First-principles data

At the r2SCAN with HSE06 band edges level, Al at an interstitial site in ordered Mg0.125Zn0.875Se (F-43m) (ordered phase of the alloy, optimal growth conditions for incorporation, Al chemical potential -0.07 eV relative to its elemental reference) (remark: a lower state may be missing; the guest may have taken a host atom's site; an unsure finite-size correction; not checked against measurements) shows an E_f(q = +3, EF = E_VBM) of -2.19 eV and a midgap formation energy of 1.55 eV.
At the HISS level, a pair made of substitutional In and Cr at an interstitial site in diamond cubic Si (Fd-3m) (net magnetization 4 μB (q = +1), 5 μB (q = 0)) (remark: such values missed their lab check) shows an E(q = +1, Req of q = 0) − E(q = +1, Req of q = +1) of 0.10 eV, a Huang–Rhys S of the final charge state +1 after a vertical transition at the geometry of charge state 0 of 5.7, an effective harmonic phonon energy of the q = +1 potential energy curve in the +1/0 configuration coordinate diagram of 18 meV, an E(q = 0, Req of q = +1) − E(q = 0, Req of q = 0) of 0.10 eV, a Huang–Rhys S of the final charge state 0 after a vertical transition at the geometry of charge state +1 of 5.8 and an effective harmonic phonon energy of the q = 0 potential energy curve in the +1/0 configuration coordinate diagram of 17 meV.
At the r2SCAN level, a perfect crystal of fluorite NiSi2 (stretched perpendicular to the (111) plane at 0 K, zero lateral and shear strain, smallest unit cell, which cannot slip, positive values tensile) shows a normal stress at 18% strain of 23.2 GPa, a normal stress at 21% strain of 24.4 GPa, a normal stress at 24% strain of 25.6 GPa, a normal stress at 27% strain of 26.6 GPa, a normal stress at 30% strain of 27.5 GPa and a normal stress at 33% strain of 28.3 GPa.
According to LAK on r2SCAN geometries, an O atom (bonded to 3 In and 1 Ga; 3.90 Å from the defect) at an O vacancy with one H 2.4 Å away (charge -1; as H on metal; the missing O was bonded to 1 In and 2 Zn; the metals nearest to the vacant site are Zn at 1.5 Å, Zn at 1.6 Å, In at 2.4 Å, Zn at 2.8 Å and Zn at 2.9 Å) in amorphous 5:1:6 indium-gallium-zinc oxide (remark: such values missed their lab check; a learned potential made the glass; it may ionize in a larger cell; metals trap two of the electrons, and in HSE06 such forms are almost never as stable as charge +1; the sign means little, as η is near 1) has a ¹⁷O quadrupolar coupling constant C_Q of -1.93 MHz.
At the LDA on r2SCAN+rVV10 geometries level, a free-standing (100) slab of nonpolar orthorhombic (Pbcn) Hf0.5Zr0.5O2 with 6 cation layers (indexing cell: 4.9 × 5.7 × 5.2 Å, cation order: alternating Hf/Zr planes, HF coverage: 1 per 30 Å² cell on each face) (remark: not checked against measurements; sensitive to the arrangement of H) shows an absolute difference in E_vac between the top and bottom surfaces of 0.01 eV.
According to r2SCAN+rVV10, Zr single atom on defective free-standing 1H-MoSe2 monolayer with a four-atom vacancy (1 Mo + 3 neighbouring Se) cut from the upper side (at the saddle point for penetration through the sheet) has a structural deformation energy of the sheet of 0.91 eV.
According to r2SCAN+rVV10//rev-vdW-DF2, the reaction H2* → 2 H* on Al-terminated γ-TiAl(110) precovered with 13.9 N per nm² (slab cell with a surface area of 1.37 nm²) (remark: the same calculation in rev-vdW-DF2 missed its lab check on clean surfaces' barriers; the layer has a lower arrangement that the search missed; the surface itself rearranges; counts from the reactant's rearranged layer; the top may be too high, as its layer is in a higher form than the reactant's; may include a further rebuilding of the surface; a lower path may have been missed; the slab's lower magnetic state isn't used) has a transition-state energy referenced to the vapor-phase reactant of 0.30 eV.
According to rev-vdW-DF2, a single C_Al defect 2.9 Å beneath the Al-terminated NiAl(100) surface (remark: this method missed its lab check on pure metals; the clean slab may be magnetic; metastable, as a structure with a displaced host atom lies lower) has a substitutional defect formation energy (μ_C from gaseous CH4 minus 2 H2, μ_Al from bulk solid Al) of 4.76 eV.
At the rev-vdW-DF2 level, the formation of NH2NH* and H* from N2H4* on the Rh(211) slab with EtCp preadsorbed at a surface density of 1.7 nm⁻² (slab cell with a surface area of 1.78 nm²) (remark: not checked against measurements) shows a reaction energy at infinite separation of the adsorbed species of -0.38 eV.
At the ωB97M-V/SMD//B3LYP-D4 level, the intermediate in the aqueous cleavage of the Si-O bond of Si(C6H5)(OH)2-OSiH3 (a cluster model of a low-k film or a silane's monolayer) by F⁻ (3 further explicit waters, etchant at 1 mol/L, associative path; at this point: adduct) shows a bond order (Wiberg) of the Si–O linkage to the departing fragment of 0.52, an intrinsic atomic orbital (IAO) charge on the Si center of 1.81 e, an intrinsic atomic orbital (IAO) charge of the departing oxygen of -1.02 e and a WBI(Si–F, new bond) of 0.45.
At the r2SCAN level, interstitial H next to interstitial O in β-Ga2O3 (C2/m) (net spin 1 μB at charge 0 and 0 μB at charge -1, in a metastable form at charge -1) (remark: one charge is never the lowest (negative U); the host also self-traps holes; such energies were too low in their lab check) shows a photon energy of vertical emission on hole capture at charge -1, if radiative of 0.30 eV.
At the PBE0-D3(BJ)//ωB97X-D3(BJ) level, the gas-phase conversion of WCl4F to WCl3F2 via protonolysis by HF with release of HCl (remark: the same calculation in ωB97M-V missed its lab check on transition metals' reaction enthalpies; strong spin-orbit coupling is left out) shows an enthalpy of reaction at 298 K of -8.5 kJ/mol.